Calculated properties

HSE06+D3 predicts that PbPdO2 (space group Imma) has a total magnetic moment per atom of 0.00 μ_B/atom.
r2SCAN+U+rVV10 predicts that Br5 F1 Fe2 (space group C2/c) has a total magnetic moment per atom of 0.00 μ_B/atom.
r²SCAN gives Ac3 As4 Ba2 (space group P-3m1) a total magnetic moment per atom of 0.00 μ_B/atom.
PBEsol gives TiWP (space group Pnma) a total magnetic moment per atom of 0.00 μ_B/atom.
r²SCAN predicts that C1 N2 O2 Yb2 (space group P-3m1) (remark: the magnetic order is undecided) has a total magnetic moment per atom of 0.29 μ_B/atom.
r²SCAN predicts that Al2 Cu1 Ni3 (space group P-3m1) has a total magnetic moment per atom of 0.00 μ_B/atom.
r²SCAN predicts that Fe1 Ga1 Mn6 N2 (space group Fm-3m) has a total magnetic moment per atom of 0.00 μ_B/atom.
vdW-DF-cx gives Cu1 O3 Ta1 (space group R-3c) a total magnetic moment per atom of 0.00 μ_B/atom.
r2SCAN+rVV10 gives HoLuS3 (space group R32) (remark: 4f moments left out) a total magnetic moment per atom of 0.00 μ_B/atom.
r2SCAN+U+rVV10 gives Cl3 V1 (space group Fddd) a total magnetic moment per atom of 0.50 μ_B/atom.
r²SCAN predicts that Fe3Ir3Ga2 (space group P4/nmm) has a total magnetic moment per atom of 1.24 μ_B/atom.
r2SCAN+rVV10 predicts that I1 N1 Ti1 (space group Pca21) has a total magnetic moment per atom of 0.00 μ_B/atom.
PBE predicts that Hg2Ti5O12 (space group P-4) has a total magnetic moment per atom of 0.00 μ_B/atom.
PBE predicts that S5 Sm2 Sn1 (space group Pbam) (remark: 4f moments left out) has a total magnetic moment per atom of 0.00 μ_B/atom.
r2SCAN+U predicts that Br3 Mo1 (space group P63/mcm) has a total magnetic moment per atom of 0.00 μ_B/atom.
r2SCAN+rVV10 predicts that Cs2 Se1 (space group P-3m1) has a total magnetic moment per atom of 0.00 μ_B/atom.
r²SCAN predicts that Ga2 La6 Os1 (space group Immm) has a total magnetic moment per atom of 0.00 μ_B/atom.
PBE gives Co1 O6 Pb2 W1 (space group R3) a total magnetic moment per atom of 0.00 μ_B/atom.
r²SCAN gives At4 Ra1 Sr1 (space group Pm) a total magnetic moment per atom of 0.00 μ_B/atom.
r2SCAN+rVV10 predicts that As1 Fe1 Ti1 (space group P-62m) has a total magnetic moment per atom of 0.00 μ_B/atom.
r²SCAN predicts that Fe3 Ga1 Zr2 (space group P63/mmc) has a total magnetic moment per atom of 0.00 μ_B/atom.
r2SCAN+rVV10 gives La3Au3As4 (space group P-3m1) a total magnetic moment per atom of 0.00 μ_B/atom.
r²SCAN predicts that MgMn4O8 (space group Cm) has a total magnetic moment per atom of 0.00 μ_B/atom.
PBE predicts that Ba1 Hg1 Se2 (space group Pmc21) has a total magnetic moment per atom of 0.00 μ_B/atom.
r²SCAN gives Mg1 Pt2 Sm2 (space group P4/mbm) (remark: 4f moments left out) a total magnetic moment per atom of 0.00 μ_B/atom.
r2SCAN0 gives La1 O9 P3 (space group C2221) a total magnetic moment per atom of 0.00 μ_B/atom.
r²SCAN gives Ta4GeB4C (space group R3m) a total magnetic moment per atom of 0.00 μ_B/atom.
PBE+D3 predicts that Cl3 Nb1 S1 (space group C2/c) has a total magnetic moment per atom of 0.00 μ_B/atom.
r2SCAN+rVV10 gives Rb2VCl4 (space group Cmcm) a total magnetic moment per atom of 0.00 μ_B/atom.
r2SCAN+rVV10 predicts that LiAuCl2 (space group P63/mmc) has a total magnetic moment per atom of 0.00 μ_B/atom.
HSEsol predicts that Sr2ZnO2Cl2 (space group I4/mmm) has a total magnetic moment per atom of 0.00 μ_B/atom.
PBEsol predicts that C1 Ca1 F2 O3 Ra1 (space group P63/mmc) has a total magnetic moment per atom of 0.00 μ_B/atom.